transition-state theory with Eckart tunneling on ωB97M-V//ωB97X-D3(BJ) gives the homogeneous gas-phase protolytic reaction between SnCl2 and PH3 producing Sn(PH2)Cl and HCl (remark: this method missed its lab check on rates) a log10 of the reaction probability per collision (100 °C, high-pressure limit) of -16.6, a log10 of the reaction probability per collision (200 °C, high-pressure limit) of -13.9, a log10 of the reaction probability per collision (300 °C, high-pressure limit) of -12.1 and a log10 of the reaction probability per collision (400 °C, high-pressure limit) of -10.8.

HSE predicts that Ca on Ga's site with added H near the interface of Al2O3 on GaN(0001) (3.3 Å into the GaN from interface 1, the Ga face, (0001), of GaN against Al2O3) (remark: one site in one model; involves a charge at which the stack's own anions bond to each other; its depth differs with its charge; this method missed its lab check) has a transition level above valence band of GaN (+2/0) of 0.32 eV.

r²SCAN predicts that a vacancy of Si next to interstitial F in 4H-SiC (P63mc) (in its lowest form at each charge) (remark: the spin is unsure; not checked against measurements) has a lowest principal value of the elastic dipole (positive if it expands the crystal) (charge -1, Fermi level at the valence band top) of 7.2 eV, a middle principal value of the elastic dipole (positive if it expands the crystal) (charge -1, Fermi level at the valence band top) of 9.6 eV and a highest principal value of the elastic dipole (positive if it expands the crystal) (charge -1, Fermi level at the valence band top) of 13.3 eV.

PBE0-D3(BJ)/SMD//B3LYP-D4 predicts that the combined attack of HF(aq) and H3O⁺(aq) that cleaves the Si–N bond in silicon nitride modeled as the cluster SiF3-NHSiF3 (3 further explicit waters, etchant at 1 mol/L, its parts already together, associative path) (remark: this method missed its lab check; a structure keeps a stray imaginary mode) has a Gibbs energy of the product complex relative to the separated reactants (25 °C) of -17.1 kJ/mol.

B2GP-PLYP-D3(BJ)//ωB97X-D3(BJ) predicts that the gas-phase dissociation NbF5(SMe2) → NbF5 + Me2S (remark: not checked against measurements) has a bond dissociation energy at 0 K of 0.98 eV.

TASK on r2SCAN geometries predicts that In2O3 (cubic, Ia-3) with a substitutional Mn content of 9.5×10²⁰/cm³ (3.12% of In lattice sites) (periodic array of neutral dopants, site beside 6 O, at the undoped r2SCAN lattice, site symmetry 2, no spin-orbit coupling) (remark: not checked against measurements; another form is close in energy, and other methods may prefer it) has a theoretical mean energy of the second-lowest majority-spin Mn d level in the gap (above the valence band edge) of 2.34 eV, a theoretical bottom of the second-lowest majority-spin Mn d level in the gap (above the valence band edge) of 2.33 eV, a theoretical top of the second-lowest majority-spin Mn d level in the gap (above the valence band edge) of 2.35 eV, a filling of the second-lowest majority-spin Mn d level in the gap of 0.0 % and a share on Mn of the second-lowest majority-spin Mn d level in the gap of 56 %.

RPBE gives a single Co adatom at a densely packed step edge of Ir(100) (remark: the same calculation in r2SCAN+rVV10 missed its lab check on barriers) a hopping barrier on the upper terrace of 0.854 eV, a hopping barrier along the step's foot of 0.767 eV, a barrier for descending the step by a hop, from its upper edge of 1.029 eV, a Ehrlich-Schwoebel barrier by a hop (descent saddle less terrace saddle) of 0.237 eV, a barrier for descending the step by exchange, from its upper edge of 1.418 eV and a Ehrlich-Schwoebel barrier by exchange (descent saddle less terrace saddle) of 0.626 eV.

LDA gives polar orthorhombic (Pca21) Hf0.5Zr0.5O2 with Sc on 3.12% of the cation sites and H on 1.56% of the anion sites (stress-free, one quasi-random Zr16Hf15ScO63H cell) (remark: not checked against measurements) a lattice constant a of 5.192 Å, a lattice constant b of 4.996 Å and a lattice constant c of 5.016 Å.

r2SCAN+rVV10 gives (Si, C)-codoped zb-Al0.75Sc0.25N (Si on 8.33% of cation sites, C on 8.33% of anion sites) (stress-free, one quasi-random Al32Sc12Si4C4N44 cell) a mean Bader charge of Al of 2.48 e, a mean Bader charge of Sc of 1.87 e, a mean Bader charge of Si of 3.03 e, a mean Bader charge of N of -2.31 e and a mean Bader charge of C of -2.98 e.

PBEsol at r2SCAN's lattice predicts that the Ca-Si pair (CaZr–SiZr) in m-zirconia (charge -2, C1 symmetry) has a mean distance from Si to 3 O neighbours (for the defect's Si) of 1.661 Å.

r2SCAN with semicore states predicts that an O atom (bonded to 1 In and 3 Zn at 1.92 to 2.10 Å) in amorphous In-Zn oxide (In:Zn = 2:1) (defect-free, quenched sample 3) (remark: such values missed their lab check; a learned potential made the glass) has a quadrupole coupling C_Q of ¹⁷O of 2.44 MHz.

DD-r2SCAN gives a Ni substitutional on Mg (NiMg) in B1 magnesium oxide (in its lowest form at each charge) (remark: the supercell may bias an open shell's anisotropy; not checked against measurements) a slope of the formation energy with tensile biaxial strain in the (001) plane (charge 0) of 5 meV/% and a slope of the formation energy with tensile strain under uniaxial stress along [110] (charge 0) of 2 meV/%.

r2SCAN+rVV10 predicts that the ligand transfer O* + SF4 → O-SF3* + F*, which hands F to a top Ni atom (originally bonded to 5 O) on adsorbate-free NiO(100) (1.38 nm² cell) (remark: not checked against measurements) has an adsorption energy before reaction (negative if bound) of -1.16 eV and a reaction energy (from the separated reactants to the product) of -0.83 eV.

r²SCAN predicts that N on C's site near the interface of nitrided SiO2 on the polar faces of 4H-SiC (3.8 Å into the 4H-SiC from interface 1, the Si face, (0001), of 4H-SiC against nitrided SiO2) (remark: one site in one model; shallow levels aren't counted) has a stable charge across the gap of 4H-SiC of 1 e.

r2SCAN+rVV10 gives the reaction P-O + CH3OH → P-OCH3 + H-O of one molecule with one P-O bond in amorphous Si28B6P4O75 (BPSG, 3 B : 2 P : 14 Si) (at one 1.58 Å bond picked for a low transition state, with the attacked P bonded to 4 O, and the leaving O to 1 P and 1 Si at an angle of 137° to the bond, in the product) (remark: the glass is a bond-switching model) a distance from the attacked P to the leaving O of 3.16 Å, a distance from the attacked P to the molecule's O of 1.56 Å, a distance from the molecule's O to the transferred H of 3.90 Å and a distance from the leaving O to the transferred H of 0.99 Å.

r²SCAN predicts that the 4H polytype of SiC (P6₃mc) in which cadmium occupies 1.56% of the carbon sites (7.6×10²⁰ dopants per cm³) (periodic array of neutral dopants, site beside 4 Si (hexagonal), at the undoped r2SCAN lattice, site symmetry 3m, no spin-orbit coupling) (remark: not checked against measurements; one dopant per cell can't show mixed charge states) has a number of free carriers per dopant in the host's bands of 0.00.

LDA predicts that rutile TiO2 with 3 B for Ti and 1 interstitial B in 12 formula units (lowest arrangement found, stress-free, space group P1, the ideal rutile cell's axes a ≤ b) (remark: the same calculation in PBEsol on the r2SCAN+rVV10 structure missed its lab check; the rutile cell is partly reconstructed; the rutile cell can't hold a distortion that may lower it) has an optical permittivity along a of 5.93, an optical permittivity along b of 5.64 and an optical permittivity along c of 6.47.

r²SCAN predicts that a Ga atom (neighbours O at 1.83, 1.83 and 1.86 Å; H at 1.63 Å; nearest metal Zn at 3.07 Å; 1.63 Å from the defect) at interstitial H (charge -1; as H on metal; nearest metals Ga at 1.6 Å, Zn at 1.8 Å, Ga at 3.0 Å, Ga at 3.1 Å and Ga at 3.2 Å) in amorphous Ga-Zn mixed oxide with a molar Ga-to-Zn ratio of 2:1 (remark: not checked against measurements; a learned potential made the glass; usually not the lowest form at this charge; includes a lasting rearrangement of the glass; without the cell's charged background, about 0.2 eV higher per unit of positive charge; with the core hole its sign may differ) has an initial-state Ga 1s binding-energy shift (relative to its element's mean in the defect-free film) of 0.27 eV and an initial-state Ga 1s binding-energy shift (relative to the same atom without the defect) of 0.18 eV.

LAK on r2SCAN geometries gives an O atom (bonded to 4 In at 2.09 to 2.30 Å) in a-In–Ga–Zn–O with cation ratio In:Ga:Zn = 3:2:1 (defect-free, quenched sample 8) (remark: such values missed their lab check; a learned potential made the glass) a quadrupole coupling C_Q of ¹⁷O of 2.69 MHz.

ωB97M-V/SMD//B3LYP-D4 with no outer waters gives [Mn(C2O4)(OH)(H2O)3]⁻ dissolved in water (octahedral, sextet, ligand bound by 2 carboxyl O; ligand, in any protonation state: oxalate) a HOMO energy of -8.123 eV, a LUMO energy (may be a diffuse state) of 0.616 eV, a continuum solvation energy of -456.6 kJ/mol and a dipole moment (about the center of mass) of 21.36 D.

PBEsol ΔSCF on HSE06 geometries gives an O atom (bonded to 3 Al at 1.80 to 2.06 Å; 5.1 Å from the defect's centre; 3.2 Å into the amorphous Al2O3 from the interface) at an O vacancy (charge 0; 1.2 Å into the amorphous Al2O3 from the interface) in a stack of a-Al2O3-coated a-InGa3Zn2O8 (remark: atoms' shifts narrowly missed their lab check; one small model of the interface; includes a wider rearrangement of the stack; atoms move off their sites) a core-level O 1s binding-energy shift (relative to the mean line inside the amorphous Al2O3 without the defect) of -0.01 eV, an initial-state part of the O 1s shift (relative to the mean line inside the amorphous Al2O3 without the defect) of 0.31 eV and a final-state (screening) part of the O 1s shift (relative to the mean line inside the amorphous Al2O3 without the defect) of -0.32 eV.

r²SCAN gives an O atom (bonded to 4 In; 3.22 Å from the defect) at an O vacancy holding two H (charge +2; as one H on metal and a hydroxyl; the missing O was bonded to 1 In and 2 Ga; nearest metals Ga at 1.9 Å, Ga at 2.2 Å, In at 2.8 Å, In at 3.4 Å and In at 3.5 Å) in a-In–Ga–Zn–O with cation ratio In:Ga:Zn = 3:1:1 (remark: such values missed their lab check; a learned potential made the glass) a quadrupole coupling C_Q of ¹⁷O of 1.75 MHz and a field-gradient asymmetry η of 0.44.

r²SCAN predicts that a Sn substitutional on Zn (SnZn) in ordered ZnSe0.25S0.75 (P-43m, No. 215) (an ordered alloy) has a unpaired electrons (charge +2) of 0.0, a unpaired electrons (charge +1) of 1, a unpaired electrons (charge 0) of 0.0 and a local moment on the Sn atom (charge +1, in its PAW sphere) of 0.19 μB.

GGA-PBEsol gives the band of the Si-N stretch of NH2 bonded to Si (3 modes per cell) at the reacting site before the step N-H* + Si(nPr)Cl3 → N-Si(nPr)Cl2* + HCl on β-Si3N4(0001) with 6.0 NH2/nm² and 6.0 NH/nm² (1.5 nm² cell) (remark: not checked against measurements) an infrared intensity (per cell, field normal to the surface) of 25 km/mol.

DD-PBE0 on HSE06 geometries gives an As-vacancy complex (AsGe–VGe) in α-germanium (at the measured lattice, charge -2, spin 1/2, about Cs symmetry, nucleus: Ge with 4 Ge at 2.45 to 2.49 Å, 4.32 Å from the atom with the most spin, mean of 2 alike) (remark: probably depends on the cell's size; sensitive to the k-mesh) a net spin on the atom (in its Voronoi cell) of 0.033 electrons.

HSE gives the Mn-Sc pair (MnGa–ScGa) in wurtzite gallium nitride (charge -1, spin 5/2, about Cs symmetry, nucleus: Sc with 4 N at 2.02 to 2.07 Å, part of the defect, 3.2 Å from the atom with the most spin) a net spin on the atom (in its Voronoi cell) of 0.021 electrons, a net s spin on the atom (in its PAW sphere) of 0.001 electrons, a net p spin on the atom (in its PAW sphere) of 0.001 electrons and a net d spin on the atom (in its PAW sphere) of 0.020 electrons.

r2SCAN+rVV10 on rev-vdW-DF2 geometries gives an ordered monolayer of the phosphonic acid C4H11O3P (R-PO(OH)2 → RPO3H* + H*, R = butyl, H* on a surface anion) on uncoated RuO2(110) substrate (5.1 molecules per nm², 2 per cell) (remark: not checked against measurements; r2SCAN+rVV10's magnetism here may be an artefact; not every molecule is bonded to the surface; a proton has passed between the heads, so the equation gives their average form; without spin, though the layer may be magnetic) a reaction energy per molecule (from the uncoated surface and the gas, negative if favourable) of -2.90 eV.

r2SCAN+rVV10//rev-vdW-DF2 gives the surface reaction MoO2Cl2* → MoOCl2* + O* on silicon-terminated Mo3Si(110) precovered with 7.4 CH3/nm² (1.35 nm² cell) (remark: the same calculation in rev-vdW-DF2 missed its lab check on clean surfaces' barriers; the layer has a lower arrangement that the search missed; the barrier may be far too high, as the path may not begin at the reactant's lowest pose; the layer rearranges into a higher form than its reference, and a lower one may exist; the barrier may be far too high, as the top wasn't joined to the reactant; no saddle, as the path falls straight to the products) an energy of the proposed path's top relative to the gas-phase reactant of -0.86 eV.

LAK on r2SCAN geometries gives cubic SrTiO3 (Pm-3m) containing 1.0×10²¹ cm⁻³ substitutional Hf on Ti sites (6.25% site fraction) (periodic array of neutral dopants, at the undoped r2SCAN lattice, no spin-orbit coupling) (remark: not checked against measurements; forms that distort the whole host were lower) a dopant scattering potential for electrons (rms matrix element times cell volume, between states 0.80 Å⁻¹ apart and 0.09 eV from the band edge) of 75 eV Å³.

LAK on r2SCAN geometries gives BP:C (F-43m, [C] = 1.3×10²¹ cm⁻³, 3.12% of the P sublattice) (periodic array of neutral dopants, at the undoped r2SCAN lattice, no spin-orbit coupling) (remark: not checked against measurements) a number of free holes per dopant of 1.

optB88-vdW on rev-vdW-DF2 geometries gives an ordered monolayer of the phosphonic acid C4H11O3P (R-PO(OH)2 → RPO3H* + H*, R = butyl, H* on a surface anion) on adsorbate-free rutile-type TiO2(110) (3.49 molecules per nm², 2 per cell) (remark: not checked against measurements; sensitive to the slab's thickness; protons moved, so the layer isn't quite the equation's product) a reaction energy per molecule (from the uncoated surface and the gas, negative if favourable) of -2.87 eV.

optB86b-vdW on r2SCAN geometries gives Si diffusion by exchange with a vacancy in NiAl (nickel monoaluminide) (Pm-3m, No. 221) (starting from Si on Ni's site and a vacancy of Ni, whose lowest pair has Si moved to Al's site) (remark: the same calculation in r2SCAN missed its lab check; an upper bound) an activation energy of diffusion at a fixed vacancy concentration of 1.82 eV.